the reaction Mo(N(CH3)2)4* → Mo(CH3NCH2)(N(CH3)2)3* + H* on Mo(110) precovered with 4.6 H per nm² (1.75 nm² surface supercell) was studied in RPBE//rev-vdW-DF2, where its ETS − EIS, with the adsorbed reactant as initial state equals 0.45 eV, its transition-state energy referenced to the vapor-phase reactant equals -0.08 eV and its transition-state destabilisation relative to the clean surface, both energies referenced to the gas (positive = less stable) equals 0.18 eV.
Within r2SCAN+rVV10//rev-vdW-DF2, cyclo[C(CHC)CHCCHCHCH]* → cyclo[C(CHC)CCCHCHCH]* + H* on Ru(0001) (remark: the same calculation in rev-vdW-DF2 missed its lab check) is found to have an ETS − EIS, with the adsorbed reactant as initial state of 0.91 eV.